Computed values

Within r²SCAN+rVV10, I6 Li2 Pd1 (space group P-31m) is found to have an electron mass (in the ab plane) of 2.2 m_e and an electron mass (along c) of 1.4 m_e.

Pt3 Sc2 (space group Fdd2) was studied in DFT-r2SCAN, where its mean Bader charge (Sc) equals 1.68 e and its mean Bader charge (Pt) equals -1.12 e.

Within r²SCAN+U shifted to the HSE06 gap, Na3Ag3MnCl8 (space group R-3m) is found to have a refractive index at 589 nm (across c) of 1.80 and a refractive index at 589 nm (along c) of 1.78.

ilmenite zinc tin trioxide was studied in DFT-r2SCAN, where its electron density of states mass equals 0.23 m_e, its effective density of conduction states at 300 K equals 2.7e+18 per cm³, its distance to the next conduction band equals 3.98 eV, its hole mass equals 3.5 m_e, its hole density of states mass equals 12 m_e and its effective density of valence states at 300 K equals 1.1e+21 per cm³.

Within r²SCAN+rVV10, Ge1 S1 Se3 Zr1 (space group Cmc21) is found to have an electron mass (along a) of 0.34 m_e, an electron mass (along b) of 0.98 m_e and an electron mass (along c) of 1.4 m_e.

CaMgBi (space group I4/mmm) was studied in r²SCAN+rVV10, where its volume equals 27.9 Å³ per atom.

thionyl difluoride (space group P21/c) was studied in r²SCAN+rVV10, where its mean Bader basin volume (S) equals 11.6 Å³, its mean Bader basin volume (O) equals 17.0 Å³ and its mean Bader basin volume (F) equals 15.3 Å³.

Ga1 O2 Sn1 (space group R-3m) was studied in DFT-r2SCAN, where its mean Bader charge (Ga) equals 1.97 e, its mean Bader charge (Sn) equals 0.68 e and its mean Bader charge (O) equals -1.33 e.

Within DFT-r2SCAN, CuCo5Te8 (space group F-43m) is found to have a field gradient Vzz (Cu) of 0.00 ×10²¹ V/m².

Within DFT-r2SCAN, Ge3 Rh2 Sc3 (space group Cmcm) is found to have a states at the Fermi level per eV per atom of its element (Sc 3d) of 0.53, a states at the Fermi level per eV per atom of its element (Rh 4d) of 0.53, a states at the Fermi level per eV per atom of its element (Ge 4s) of 0.013 and a states at the Fermi level per eV per atom of its element (Ge 4p) of 0.27.

Bi1 Li1 (space group P4/mmm) was studied in DFT-r2SCAN, where its states at Fermi level with spin-orbit coupling equals 0.33 per eV per atom.

Within DFT-r2SCAN, ZrTaMn4 (space group R3m) is found to have a magnetisation of 0.58 T and a spin polarisation at Fermi level of 21 %.

Within DFT-r2SCAN, K3YAs2O6 (space group P-3m1) is found to have a nearest neighbours (As–O) of 1.76 Å, a nearest neighbours (Y–O) of 2.25 Å and a nearest neighbours (K–O) of 2.83 Å.

Within DFT-r2SCAN, CaPdGa3 (space group Cmcm) is found to have an electrons per atom (filled shells, Pd 4d) of 9.3, a band centre from the Fermi level (filled shells, Pd 4d) of -3.55 eV, an electrons per atom (filled shells, Ga 4s) of 1.1, a band centre from the Fermi level (filled shells, Ga 4s) of -6.39 eV, an electrons per atom (filled shells, Ga 4p) of 2.3 and a band centre from the Fermi level (filled shells, Ga 4p) of -3.20 eV.

Within DFT-r2SCAN, the 119Sn nuclear gamma resonance (NGR) spectrum of Ca3 Cu4 Sn4 (space group C2/m) is found to have a mean isomer shift against CaSnO3 or SnO2 of 1.85 mm/s.

Cs3 F9 Mn2 Sr1 (space group P-3m1) was studied in r²SCAN+U, where its mean Bader charge (Cs) equals 0.91 e, its mean Bader charge (Sr) equals 1.69 e, its mean Bader charge (Mn) equals 1.64 e and its mean Bader charge (F) equals -0.86 e.